| Formula | Symmetry | Case | Method | Remark | Total magnetic moment per atom [Bohr magnetons per atom] |
|---|---|---|---|---|---|
| Fe<sub>11</sub>Si | Cmmm | - | DFT (LDA) | - | 1.77 |
| Ni<sub>5</sub>Pd (11-20) | P-6m2 | film 3.8 angstroms in thickness | DFT-HSE06 | - | 0.86 |
| MnBeTe2 | Cm | - | PBEsol+SOC | not the ground state | 1.25 |
| Ba<sub>2</sub>EuO<sub>6</sub>Re | Fm-3m | - | DFT-PBEsol | not the ground state | 0.69 |
| Br<sub>6</sub>MnRbV (11-20) | P312 | film 13.3 angstroms in thickness | DFT-r2SCAN | - | 0.78 |
| Fe<sub>8</sub>N | - | (101) thin film, approximately 8 Å thick | DFT-r2SCAN | - | 2.37 |
| TiZrSeO5 | Pm | - | HSE06+D3(BJ) | - | 0.00 |
| GdSbSc | P4/nmm | - | PBEsol+SOC | - | 2.32 |
| Co<sub>4</sub>FeNi (11-20) | P3m1 | film 7.4 angstroms in thickness | HSE12 | doubtful: the cells may differ in a second way, such as a distortion that only some of them made, so their differences needn't come from the stated change | 2.06 |
| IrCo7Ni2 | C2/m | (100) surface, 12.5 Å film | DFT-HSE06 | - | 1.61 |
| MgNi<sub>3</sub> | P6<sub>3</sub>/mmc | - | v2-sregTM | - | 0.32 |
| MoFe4 | I4/mmm | (001) surface, 14.5 Å film | DFT-PBEsol | - | 1.81 |
| AlGdH<sub>6</sub> | R-3m | - | SCAN+rVV10 | - | 0.88 |
| Fe<sub>2</sub>IrZr<sub>3</sub> (110) | P4/mmm | film 4.5 angstroms in thickness | DFT (LDA) | doubtful | 0.39 |
| TaCo2Ni | - | (100) film, about 9 Å thick, with Cu for the outermost Co | DFT-PBEsol | - | 0.09 |
| CCl<sub>2</sub>Eu<sub>2</sub>N<sub>2</sub> (100) | C2/m | film 9.4 angstroms in thickness | PBEsol+SOC | - | 1.99 |
| CrAl8 | I4/mmm | (001) surface, 3.9 Å film | r²SCAN+SOC | - | 0.45 |
| BCo<sub>3</sub> (100) | Pnma | film 7.6 angstroms in thickness | DFT-r2SCAN | - | 1.14 |
| L12 Fe<sub>3</sub>Ge (311) | - | film 6.5 angstroms in thickness | DFT-r2SCAN | - | 2.00 |
| CrMnPt<sub>6</sub> | P4/mmm | - | DFT-HSE06 | - | 1.08 |
| Mn4Ag3AuCu4Al4 | P-43m | - | DFT-PBEsol | - | 0.90 |
| Cs<sub>4</sub>O<sub>4</sub>Ru (001) | I4/m | film 8.8 angstroms in thickness | BEEF-vdW | not the ground state | 0.22 |
| Ag<sub>3</sub>Co<sub>5</sub> | Imm2 | - | optPBE-vdW | - | 1.03 |
| CoNi<sub>2</sub>Pt | I-4m2 | - | DFT-HSE06 | - | 1.06 |